Calculated properties

formula & space group & system & theory & remark & calculated band gap [eV] & observed \\
\hline
C$_{20}$H$_{17}$N$_{3}$O$_{3}$ & P1 & under 1 GPa & optB86b-vdW & - & 2.83 & - \\
Zn$_{3}$Cd$_{3}$S$_{5}$Se & P1 & fixed Mg$_{3}$Zn$_{3}$S$_{5}$Se cell & HSE06 & - & 2.73 & - \\
Li2Ga3AlIn2 & Immm & - & PBEsol & - & 0.00 & - \\
InAl$_{2}$GaN$_{3}$As & Pm & - & r2SCAN & - & 0.00 & - \\
Mg$_{3}$WPt$_{12}$ & P4/mmm & - & r2SCAN & - & 0.00 & - \\
W$_{2}$N (ditungsten nitride) & P4$_{2}$/mnm & - & r2SCAN & - & 0.00 & - \\
MoAl$_{2}$ & I4/mmm & fixed CoAl$_{2}$ cell & HISS & - & 0.00 & unstrained MoAl2 (phase not stated): band gap = 0 eV (metallic, no gap) \\
SeS$_{2}$ (selenium disulfide) & P-3m1 & - & HSE06 & - & 1.00 & - \\
MnNi$_{2}$ & Immm & - & PBEsol & not the ground state & 0.00 & - \\
TaNb$_{2}$VN$_{4}$ & Pmm2 & - & PBEsol & - & 0.00 & - \\
RhPt3Pd2 & P4/mmm & - & PBEsol & - & 0.00 & - \\
ordered SnSe$_{1.25}$S$_{0.75}$ & Pm & - & HSE06+D3(BJ) & - & 1.27 & - \\
Sr2ZrRuO6 & I4/m & - & PBEsol+DMFT & - & 0.36 & - \\
ordered Hg$_{0.75}$Zn$_{0.25}$S$_{0.25}$Te$_{0.75}$ & R3m & - & evGW@r²SCAN & - & 0.37 & - \\
TiTaO$_{4}$ & P2/c & - & r2SCAN & - & 0.00 & - \\
BaSiAs2O8 & C2/m & - & HSE06 & - & 5.59 & - \\
Cr$_{4}$CoNiB$_{4}$ & Pmmm & - & HSE06 & - & 0.00 & - \\
Ru$_{4}$FeAl$_{3}$ & P4/mmm & uniaxial strain ε = -1.5% along [001] & PBEsol & - & 0.00 & - \\
Pb$_{3}$Zn$_{5}$S$_{8}$ & P3m1 & - & r2SCAN & - & 0.21 & - \\
In3AlP2Sb2 & Fmm2 & - & HSEsol & - & 0.62 & - \\
MnPt$_{9}$Au$_{2}$ & P4/mmm & (100)-plane biaxial strain: +1.5%, cell clamped out of plane & PBEsol & - & 0.00 & - \\
LuGa2Al2 & I4/mmm & +2% biaxial strain in the (001) plane & HSEsol & - & 0.00 & - \\
WRu$_{4}$NiAl$_{2}$ & R-3m & biaxially strained by +1.2% in the (10-10) plane & PBEsol & - & 0.00 & - \\
Nb2V3Fe & R-3m & -1.6% biaxial strain in the (0001) plane & r2SCAN & - & 0.00 & - \\
layered perovskite lanthanum dititanate & P2$_{1}$ & - & HSE06 & - & 4.48 & band gap = 3.8 eV (monoclinic perovskite) \\
Hf$_{2}$ZrSiC$_{4}$ & P3m1 & P3m1-ordered, unlike-pair fraction 40% & rSCAN & - & 1.33 & - \\
PbFBr & - & 2D form & GW (G0W0@r²SCAN) & - & 5.13 & - \\
SrAu$_{2}$GeO$_{4}$ & I222 & uniaxial strain ε = -2% along [010] & HSE06 & - & 1.38 & - \\
TaAs (tantalum arsenide) & Pnma & - & PBEsol & - & 0.00 & - \\
C$_{4}$H$_{4}$FN$_{3}$O & P2$_{1}$/c & under 2 GPa & SCAN & - & 3.24 & - \\
IrPdGe & P4/nmm & biaxially strained by +2% in the (100) plane & PBEsol & - & 0.00 & - \\
CaPdAl$_{2}$Ge & I4mm & - & HSE06 & - & 0.00 & - \\